Calculated properties

## baddeleyite-type HfO2, pair made of O-site F and a N interstitial defect (F_O–N_i)
HSE06 results
remark: F_O–N_i(-2) can rearrange into a lower defect; F_O–N_i can rearrange into a lower defect; N_i(-3) can rearrange into a lower defect; the host may rearrange around N_i(-3); N_i can rearrange into a lower defect
E_b (F_O (q = +1) + N_i (q = -3) ⇌ (F_O-N_i) (q = -2), > 0 is attractive): 1.49 eV